Computed values

formula  space group  case  method  remark  result
Cd2ZnO3  Imm2  Dy on the Cd site (DyCd)  r²SCAN with HSE06 band edges  further charges may be stable; Its formation energy is below zero at every Fermi level, so either the crystal takes up this defect in bulk, or a competing phase that would limit it isn't listed; 4f levels left out  (1+/0) donor level above the valence band 1.25 eV; (1+/0) donor level below the conduction band 0.01 eV
pyroxmangite (MnSiO3)  -  (100) facet, outermost layer O (out of MnO3), subsurface Mn (out of MnO), O (out of MnO), MnO2 (out of MnO3) and Si, from the bulk band edges  r²SCAN+U  -  VBM depth below vacuum 6.15 eV
MgHg3S4  P-43m  Mn on the Mg site (MnMg)  r²SCAN+rVV10 with HSE06 band edges  Its formation energy is below zero at every Fermi level, so either the crystal takes up this defect in bulk, or a competing phase that would limit it isn't listed  free-to-bound emission linewidth at room temperature (electron capture in charge state +1) 0.33 eV
RbMgCl3  P63/mmc  (10-11) surface, ending in RbCl2 (out of RbCl3) over RbCl, from the bulk band edges  r²SCAN+rVV10  -  conduction band minimum below the vacuum level 1.05 eV